Calculated properties

Sc6MgZnO2 [Fm-3m, cubic], +0.8% (110) biaxial strain; r2SCAN meta-GGA; density of states N(E) averaged over approximately EF ± 0.2 eV 0.490 states/eV per atom; E_strain 1.566 meV/atom; average in-plane stress (tensile positive) 1.768 GPa
Ca2Ir4ZnSi3 [P-4m2, tetragonal], cell parameters taken from Ca2Ir4ZnGe3; r2SCAN meta-GGA; density of states N(E) averaged over approximately EF ± 0.2 eV 0.320 states/eV per atom; arithmetic mean of the Voigt and Reuss shear moduli 52.88 GPa; Young's modulus (Voigt–Reuss–Hill average) 138.9 GPa; elastic stiffness constant C11 198.8 GPa; elastic stiffness constant C12 83.36 GPa; elastic stiffness constant C13 92.73 GPa
WTiS2Se2 [P-6m2, hexagonal], +1.2% (0001) biaxial strain; optB88-vdW (remark: doubtful: the average over energy may be far from the value at the Fermi level itself, and can even change the other way); density of states N(E) averaged over approximately EF ± 0.2 eV 0.461 states/eV per atom
FeMgSe [P-3m1]; LDA (VWN); density of states N(E) averaged over approximately EF ± 0.2 eV 0.731 states/eV per atom; spin polarisation near the Fermi level -65.98 %; maximum site-projected spin moment 2.189 μB
LaCoSn [P4/nmm, tetragonal]; PBEsol+SOC; density of states N(E) averaged over approximately EF ± 0.2 eV 0.832 states/eV per atom; maximum site-projected spin moment 0.676 μB; maximum absolute site-resolved orbital moment m_orb 0.054 μB
Pd5Cu4 [I4/mmm, tetragonal], +2% biaxial strain parallel to (100), zero out-of-plane strain; DFT (PBEsol); density of states N(E) averaged over approximately EF ± 0.2 eV 0.829 states/eV per atom; E_strain 12.95 meV/atom; average in-plane stress (tensile positive) 7.399 GPa
HfTiNbSn [P4mm, tetragonal], +1.6% (001) biaxial strain; r2SCAN meta-GGA; density of states N(E) averaged over approximately EF ± 0.2 eV 0.655 states/eV per atom; average Fermi velocity 3.780 10⁵ m/s; E_strain 6.144 meV/atom; average in-plane stress (tensile positive) 3.106 GPa
L12 TiPt3 [Pm-3m, cubic], -2% uniaxial deformation along [110]; WC (remark: doubtful); density of states N(E) averaged over approximately EF ± 0.2 eV 0.477 states/eV per atom; average Fermi velocity 2.422 10⁵ m/s
VNi2 [I4/mmm, tetragonal]; r2SCAN meta-GGA; density of states N(E) averaged over approximately EF ± 0.2 eV 0.616 states/eV per atom; average Fermi velocity 2.764 10⁵ m/s
Zr4NbC4 [I4/m, tetragonal]; DFT (PBEsol); density of states N(E) averaged over approximately EF ± 0.2 eV 0.463 states/eV per atom; arithmetic mean of the Voigt and Reuss shear moduli 134.4 GPa; Young's modulus (Voigt–Reuss–Hill average) 330.7 GPa; elastic stiffness constant C11 408.1 GPa; elastic stiffness constant C12 87.40 GPa; elastic stiffness constant C13 111.0 GPa
Sr2NiAu [P63/mmc, hexagonal]; WC; density of states N(E) averaged over approximately EF ± 0.2 eV 0.681 states/eV per atom
Ca4AgSnN2 [Amm2], +2.4% uniaxial strain along [001]; r²SCAN-L; density of states N(E) averaged over approximately EF ± 0.2 eV 0.282 states/eV per atom